First-principles data

Formula & System & Method & Remark & Shortest Zn–O bond length [Å] & d$_{max}$(Zn–O) [Å] & Shortest Zn–F bond length [Å] & d$_{max}$(Zn–F) [Å] \\
\hline
fluorinated wurtzite ZnO(10-10), with 11.9 F per nm² & surface Zn atom (bonded to 3 O and 2 F; 1.4 Å below the adsorbate-free surface's top heavy atom) beside intact adsorbed iPrOH, coverage 0.75 per nm² & r2SCAN+rVV10 & the surface is metastable, as it has a lower form; a bond of the surface opens & 1.94 & 2.24 & 1.97 & 2.12 \\